Simulation summary

GGA-PBEsol gives Fe replacing Al in Al2 C4 Ti3 W3 (space group P-3m1) (16.7% Fe doping) an average DOS within approximately ±0.4 eV of the Fermi level of 0.398 states/eV per atom, a spin polarization near the Fermi level of -6.83 %, a net μ_spin per cell of 3.103 μ_B and a maximum local spin moment of 2.761 μ_B.
GGA-PBEsol predicts that P substituting for Ge in SnGe (space group R-3m) (12.5% P) has an average DOS within approximately ±0.4 eV of the Fermi level of 0.171 states/eV per atom.
GGA-PBEsol gives Co replacing Ni in Fe2 Ni1 Pd1 (space group P4/mmm) (12.5% Co doping) an average DOS within approximately ±0.4 eV of the Fermi level of 0.802 states/eV per atom, a spin polarization near the Fermi level of -42.39 %, a net μ_spin per cell of 52.18 μ_B and a maximum local spin moment of 2.736 μ_B.
LDA predicts that Ga replacing Al (site 5 of 6) in Al3 Co1 Ti2 (space group Pmm2) (16.7% Ga doping) has an average DOS within approximately ±0.4 eV of the Fermi level of 0.797 states/eV per atom, a spin polarization near the Fermi level of -2.56 %, a net μ_spin per cell of 1.369 μ_B and a maximum local spin moment of 0.938 μ_B.
PBE+D3(BJ) gives a neutral S interstitial in Janus PtSSe (space group P3m1) (supercell size: 27 atoms) an average DOS within approximately ±0.4 eV of the Fermi level of 0.283 states/eV per atom.
r²SCAN predicts that La replacing Sr in Ag2 Sr1 (space group Imma) (12.5% La doping) has an average DOS within approximately ±0.4 eV of the Fermi level of 0.435 states/eV per atom.
GGA-PBEsol gives a neutral Ti antisite on the Hf site in Hf1 N4 Ti1 Zr2 (space group I4/mmm) (supercell size: 32 atoms) an average DOS within approximately ±0.4 eV of the Fermi level of 0.384 states/eV per atom.
LDA gives P substituting for S (site 1 of 3) in Ta2PdS6 (space group C2/m) (1 in 18) an average DOS within approximately ±0.4 eV of the Fermi level of 0.233 states/eV per atom.
GGA-PBE predicts that a neutral Pb interstitial in Au4 Bi1 Pb1 (space group F-43m) (supercell size: 24 atoms) has an average DOS within approximately ±0.4 eV of the Fermi level of 0.304 states/eV per atom.
BLYP predicts that C3 Hf1 Ti2 (space group P-3m1) has an average DOS within approximately ±0.4 eV of the Fermi level of 0.159 states/eV per atom.
In the lab, unstrained Co (P63/mmc) shows an ordered moment of 1.72 μB (for Co, 0 K, neutron diffraction). GGA-PBE gives hcp Co (space group P6_3/mmc) (ε_biaxial = -3%, strain plane (0001)) an average DOS within approximately ±0.4 eV of the Fermi level of 0.958 states/eV per atom, a spin polarization near the Fermi level of -61.10 % and a maximum local spin moment of 1.668 μ_B.
LDA predicts that a neutral Ta antisite on the Ti site in Ru3 Ta1 Ti2 (space group P4/mmm) (supercell size: 24 atoms) has an average DOS within approximately ±0.4 eV of the Fermi level of 0.650 states/eV per atom.